gaseous Rh(allyl)(CO), name: (allyl)(carbonyl)rhodium | binary-encounter-Bethe (BEB) theory on G0W0 levels//ωB97X-D3(BJ) (remark: not checked against measurements) | total electron-impact ionization cross section at 8 eV 0.0923 Å² | total electron-impact ionization cross section at 10 eV 1.05 Å² | total electron-impact ionization cross section at 12 eV 2.34 Å² | total electron-impact ionization cross section at 15 eV 4.37 Å² | total electron-impact ionization cross section at 20 eV 8.21 Å² | total electron-impact ionization cross section at 30 eV 13.6 Å²
lithium volume diffusion in crystalline fcc rhodium | r2SCAN (remark: this method missed its lab check) | migration barrier of the pair of substitutional Li and a vacancy on Rh sites 1.68 eV | migration barrier of the Li interstitial or interstitialcy 1.66 eV
GaAs (001) (clean, c(4x4) beta reconstruction), neutral S atom on As's site, 1.28 nm² cell | RPBE//r²SCAN+rVV10 (remark: r2SCAN+rVV10 missed its lab check; may include the trapping of the dopant's carrier) | segregation energy from the eighth atomic layer to the top atomic layer (negative if favourable) 0.35 eV | segregation energy from the eighth atomic layer to the fourth atomic layer (negative if favourable) -0.51 eV | segregation energy from the eighth atomic layer to the sixth atomic layer (negative if favourable) -0.12 eV
silicon oxycarbide (amorphous, 9 at% C, 0 at% H, model formula Si₄₂C₁₀O₆₄), reaction Si-O + HBr → Si-Br + H-O of one molecule with one Si-O bond, at one 1.67 Å bond picked for a low product, with the attacked Si bonded to 4 O, and the leaving O to 2 Si at an angle of 133° to the bond | transition-state theory on r²SCAN+rVV10 (remark: not checked against measurements; the glass is a bond-switching model; may be several orders of magnitude too high; no tunnelling or back reaction) | log10 of the rate constant in s⁻¹ (once the molecule is beside the bond, 25 °C) -1.0 | log10 of the rate per bond in s⁻¹ (in equilibrium with the gas at 1 bar, 25 °C) -1.0